Computed values

At the DFT-PBE level, an atomically thin sheet of Cr₂I₂ClBr₃ (remark: doubtful) shows an ionization energy of 6.22 eV.

According to DFT-PBE, V₂STe₂ [P3m1] (-2.4% biaxial strain in the (0001) plane) has a volume of 21.4 Å³/atom.

At the PET-OMat-S (machine-learned potential) level, FeNi2ZnAl2 [Pm] (-1% uniaxial strain along [001]) shows a volume of 11.9 Å³/atom.

At the DFT (LDA) level, zirconium diselenide [P3̄m1] (on the lattice of PtSe2) (remark: without LO-TO splitting) shows a top optical phonon of 267 cm-1.

According to DFT-r2SCAN, TaNS [P2₁/c] has a volume of 13.6 Å³/atom.

At the PBE+D3 level, Li₃Ag₃Sn₂ intermetallic [R3m] (+0.5% uniaxial strain along [1-100]) shows a density of states within about 0.2 eV of the Fermi level of 0.251 states/eV per atom.

According to PBE+D3(BJ), WVS2Se2 [P3m1] (on the lattice of WMoS2Se2) has a mean distance to the nearest neighbour of 2.421 Å and a mean distance from the V site to its 6 nearest neighbours of 2.415 Å.

At the bond-order (force field) level, Cd₂SeTe [P3m1] (at 4 GPa) shows a lowest optical phonon at the zone centre (negative if imaginary) of 58.36 cm⁻¹.

According to DFT-PBEsol, the strontium molybdenum iron oxide Sr₄MoFe₃O₁₂ [P4/mmm] (-3% uniaxial strain along [100]) has a volume of 11.3 Å³/atom.

According to PW91, Pd [Fm-3m] has a density of states within about 0.2 eV of the Fermi level of 2.213 states/eV per atom and a mean Fermi velocity of 2.728 10⁵ m/s.

At the MACE-MPA-0 (machine-learned potential) level, Ta₄PI [P4mm] (remark: doubtful: it includes the strain energy of another functional's geometry) shows an energy of formation of -0.20 eV/atom.

According to DFT-PBE, AuCu₃OS [R3m] (remark: doubtful) has a mean electronic relative permittivity of 8.623 and a long-wavelength refractive index (mean over directions) of 2.937.

According to DFT-PBE, zinc-blende gallium antimonide [F4̄3m] has a volume of 30.5 Å³/atom.

According to DFT-PBEsol, Ta₂Nb₃CN₄ [Amm2] has a volume of 10.8 Å³/atom.

At the RPBE level, rock-salt BaTe [Fm-3m] (remark: without LO-TO splitting) shows a top optical phonon of 80 cm-1.

According to PBE+D3(BJ), NbSe₂Br₂ [C2/m] (+1.2% biaxial strain in the (001) plane) (remark: without LO-TO splitting) has a top optical phonon of 336 cm-1.